| Formula | Symmetry | Case | Method | Remark | Result |
|---|---|---|---|---|---|
| bare (-111) surface of monoclinic HfO2 | - | etch step Cl2(g) → Cl (on 1 Hf and 1 O) + Cl (on 1 Hf), with the surface's Hf-O parted (Cl2 breaking its Cl-Cl bond), periodic surface cell, 1.31 nm² in area | rev-vdW-DF2//r2SCAN+rVV10 | not checked against measurements | adsorption energy before reaction (negative if bound) -0.66 eV; reaction energy (from the separated reactants to the product) -0.68 eV |
| amorphous In-Ga-Zn oxide (In:Ga:Zn = 3:1:1) | - | O atom (neighbours In at 2.10 Å (which has 5 O), In at 2.12 Å (5 O), In at 2.16 Å (6 O)), defect-free, quenched sample 8, 1 eV broadening, energy scale calibrated to ZnO's measured peak | r2SCAN with half a core hole | such values missed their lab check; a learned potential made the glass | onset of the O K-edge absorption (where the cross-section reaches 0.25 Mb) 530.50 eV; centroid of the O K-edge absorption (over 528 to 548 eV) 538.43 eV; peak energy of the O K-edge absorption (1st of 3 peaks) 532.8 eV; peak energy of the O K-edge absorption (2nd of 3 peaks) 536.3 eV; peak energy of the O K-edge absorption (3rd of 3 peaks) 539.8 eV |
| trinickel silicide (Ni3Si) | Pm-3m | Sn diffusion via vacancies, starting from an Sn_Ni–V_Ni pair, whose minimum-energy arrangement puts Sn on the Si sublattice | r2SCAN | not checked against measurements; the host rearranges differently round the pair and the lone vacancy | solute-vacancy binding energy (positive if they attract) 0.71 eV |
| surface step MoI4* + Si* → MoI3* + SiI* on the Si-terminated Mo3Si(110) surface carrying 17.7 preadsorbed Si per nm² | - | slab area 1.35 × 10⁻¹⁴ cm² per cell | optB88-vdW//rev-vdW-DF2 | the same calculation in rev-vdW-DF2 missed its lab check on clean surfaces' barriers; the surface itself rearranges; the search may have missed a lower arrangement of the layer; the path may rise further; only an estimate, as no saddle converged | activation barrier from the separately adsorbed reactants 0.68 eV; reverse activation barrier from the separately adsorbed products 1.91 eV |
| adsorbate-free GaN(10-10) | - | band of the antisymmetric deformation of CH3 bonded to N (mixed with the umbrella of CH3 bonded to N; 17 modes per cell) at the reacting site after the step Hf(NMe2)4 → Hf(NMe2)3* + NMe2*, computational cell 1.0 nm² in area | PBEsol | not checked against measurements; the product may have lower forms | infrared intensity (per cell, field normal to the surface) 22 km/mol |
| nickel disilicide (NiSi2) | Fm-3m | fluorite, sheared on the (001) plane in the [110] direction, all other stresses relaxed to zero | r2SCAN | past the first instability in r2SCAN | lowest phonon frequency (over a small supercell's wavevectors without the translations, negative if imaginary, at 31.5% shear strain) 0.44 THz; lowest phonon frequency (over a small supercell's wavevectors without the translations, negative if imaginary, at 35% shear strain) -1.61 THz; lowest phonon frequency (over a small supercell's wavevectors without the translations, negative if imaginary, at 38.5% shear strain) -2.82 THz |
| W(110)/m-HfO2(010)/W(110) MIM structure with 5.6 added oxygen atoms per nm² | - | Hf atom (bonded to 6 O at 1.96 to 2.61 Å; 2.8 Å from the defect's centre; 2.8 Å into the monoclinic HfO2(010) from the electrode's outer plane) at an O vacancy (3.9 Å into the monoclinic HfO2(010) from the electrode's outer plane) in a stack | LAK ΔSCF on r2SCAN geometries | atoms' shifts narrowly missed their lab check; one small model of the interface; includes a wider rearrangement of the stack; without the defect, a final state screened by an electron from the metal, up to 1 eV under the poorly screened one; a final state screened by an electron from the metal, up to 1 eV under the poorly screened one; the frozen core made Hf's shifts 21% too large in test molecules | core-level Hf 4f binding-energy shift (relative to the same atom without the defect) -1.11 eV |
| amorphous In-Zn oxide (In:Zn = 1:5) | - | O atom (neighbours Zn at 1.93 Å (which has 4 O), Zn at 1.96 Å (4 O), Zn at 2.00 Å (4 O), In at 2.15 Å (5 O)), defect-free, quenched sample 3, 1 eV broadening, energy scale calibrated to ZnO's measured peak | r2SCAN with a full core hole | such values missed their lab check; a learned potential made the glass | onset of the O K-edge absorption (where the cross-section reaches 0.25 Mb) 532.05 eV; centroid of the O K-edge absorption (over 528 to 548 eV) 538.67 eV; peak energy of the O K-edge absorption (1st of 5 peaks) 533.8 eV; peak energy of the O K-edge absorption (2nd of 5 peaks) 535.7 eV; peak energy of the O K-edge absorption (3rd of 5 peaks) 537.5 eV; peak energy of the O K-edge absorption (4th of 5 peaks) 541.8 eV |